[r2SCAN meta-GGA] Ca4BiPO in I4mm, No. 107: shear modulus μ = 38.3 GPa, Young's modulus = 92.5 GPa, Poisson's ratio (μ) = 0.21, density = 4.05 g cm⁻³, bulk modulus −V(∂P/∂V) = 52.6 GPa, elastic anisotropy (universal index) = 0.05
[r²SCAN+rVV10] YCl2 in R3m, No. 160: electron effective mass in the ab plane = 1.3 m0, me* along c = 19 m0
[r²SCAN+rVV10] C5H7Br3N2 in P21/c: Br 4p PDOS per atom integrated over occupied states = 5.2, centre of gravity of the occupied Br 4p states with respect to the top of the valence band = -1.88 eV
[r²SCAN+rVV10] C9H4N3OSTl in P21/c, No. 14: computed direct band gap with SOC = 2.06 eV
[r2SCAN meta-GGA] Sr2MgAu7 in P-4m2: Au 5d PDOS per atom integrated over occupied states = 9.8, barycentre of the filled part of the Au 5d band referenced to the Fermi energy = -4.49 eV
[r²SCAN+rVV10 shifted to the HSE06 gap] C15H10ClNOS2 in P-1, No. 2: photon energy at which the direct absorption coefficient reaches 1 μm⁻¹ = 3.44 eV, computed absorption onset relative to the band gap = 0.05 eV, photon energy at which the direct absorption coefficient reaches 10 μm⁻¹ = 3.53 eV, direct absorption coefficient at 589 nm = 0.00 per μm, theoretical maximum power conversion efficiency of a 0.5 μm thick solar cell from direct absorption = 1.5 %
[r²SCAN+rVV10] ScPTe in Pmmn: Te 5p PDOS per atom integrated over occupied states = 4.5, barycentre of the filled part of the Te 5p band referenced to the Fermi energy = -2.23 eV
[r2SCAN meta-GGA] TiNbIn in P63/mmc, No. 194: titanium 3d density of states at the Fermi energy per eV per titanium atom = 0.59, niobium 4d density of states at the Fermi energy per eV per niobium atom = 0.68, indium 5s density of states at the Fermi energy per eV per indium atom = 0.010, indium 5p density of states at the Fermi energy per eV per indium atom = 0.079
[r2SCAN meta-GGA] CuPS3 in C2/m, No. 12: hydrostatic pressure coefficient of the energy gap = -20.1 meV/GPa, computed band gap volume deformation potential = 0.35 eV, computed direct-gap volume deformation potential aV = -0.07 eV, bulk modulus −V(∂P/∂V) = 17.4 GPa
[r2SCAN meta-GGA] Pt2GaSn in P21/m: absorption cross section per particle volume (C_abs/V) for a small sphere immersed in water, 400 to 700 nm = 17 μm²/μm³, absorption cross section per particle volume (C_abs/V) for a small sphere immersed in water, 700 to 1350 nm = 7.1 μm²/μm³
[r2SCAN meta-GGA] ZrCuGa in Imm2, No. 44: Ga quadrupolar coupling magnitude = 32.3 MHz, highest zero-field quadrupole resonance frequency of the Ga nuclei = 16.2 MHz
[r²SCAN with spin–orbit coupling] Ra2MgUO6 in Fm-3m, No. 225: bandgap (r2SCAN, SOC included) = 1.92 eV